Simulation summary

One impact of a neutral 25 eV H atom on a-SiO2 with 1.4 free OH/nm² (incident at 90° to the surface plane, undeflected path 0.34 Å from O and 1.46 Å from Si, respectively 0.6 and 1.2 Å beneath the highest host atom, depth positive below that atom, target temperature 0 K) was studied in r²SCAN molecular dynamics (remark: one trajectory, not a mean; a learned potential made the glass), where its potential energy change at 88.9 fs equals 2.23 eV. One impact of a neutral 5 eV H atom on rearranged form of amorphous Al2O3 with F (incident along the normal, on a line that passes 1.32 Å from F 0.7 Å above the top and 1.45 Å from Al 0.5 Å below the top, slab at 0 K, depths below the host's highest atom, negative above it) was studied in r²SCAN molecular dynamics (remark: one trajectory, not a mean; a learned potential made the glass), where its potential energy change at 0.3 fs equals -0.02 eV, its potential energy change at 2.3 fs equals -0.01 eV, its potential energy change at 4.4 fs equals 0.10 eV, its potential energy change at 6.4 fs equals 0.42 eV, its potential energy change at 8.6 fs equals 0.79 eV and its potential energy change at 10.8 fs equals 1.42 eV.